formula & space group & method & formation energy from the elements [eV per atom] \\
\hline
Ni2CoAl3 & P3m1, trigonal & hybrid DFT (HSE06) & -0.26 \\